optB88-vdW//rev-vdW-DF2 gives HCOOH(ads) → CHOH(ads) + O(ads) on Mo(321) at a C₆H₆ precoverage of 1.2 nm⁻² (surface cell area 1.67 nm²) (remark: the same calculation in rev-vdW-DF2 missed its lab check on clean surfaces' barriers; the clean surface's cell may differ in width) a change in transition-state energy from the clean surface, with both energies relative to the gas of 0.02 eV.